[r2SCAN+U] monoclinic Cs2CuO4V (C2/m): net spin moment = 0.0 μ_B/atom
[DFT (PBEsol)] cubic Ir6La4O19 (I23) (remark: the magnetic order is undecided): net spin moment = 0.0 μ_B/atom
[hybrid DFT (HSE06)] ilmenite-type ZnGeO3 (R-3): net spin moment = 0.0 μ_B/atom
[DFT (r2SCAN)] cubic Al5B4Be3 (P-43m): net spin moment = 0.0 μ_B/atom
[DFT (PBEsol)] hexagonal Ge2Ni3Zn (P6/mmm): net spin moment = 0.0 μ_B/atom
[DFT (r2SCAN)] rhombohedral Mn2O21Pb7Si6 (R-3): net spin moment = 0.0 μ_B/atom
[hybrid DFT (HSE06)] cristobalite-like BO4P: net spin moment = 0.0 μ_B/atom
[DFT (r2SCAN)] K3NaO (Pm-3m): net spin moment = 0.0 μ_B/atom
[DFT (PBEsol)] tetragonal Cu3Ge (I4/mmm): net spin moment = 0.0 μ_B/atom
[hybrid DFT (HSE06)] rhombohedral B2CaGe2O6 (R-3): net spin moment = 0.0 μ_B/atom
[r2SCAN+U] La5Mo4O16 (P1): net spin moment = 0.1 μ_B/atom
[hybrid DFT (HSE06)] rhombohedral C6Si5 (R-3c): net spin moment = 0.0 μ_B/atom
[DFT (r2SCAN)] cubic Li2O (Pn-3m): net spin moment = 0.0 μ_B/atom
[DFT (PBEsol)] TiV4C (I4/mmm): net spin moment = 0.0 μ_B/atom
[DFT (r2SCAN)] tetragonal Bi2KO6Rb (P4/mmm): net spin moment = 0.0 μ_B/atom
[DFT (r2SCAN)] rhombohedral Nb7Zr (R-3m): net spin moment = 0.0 μ_B/atom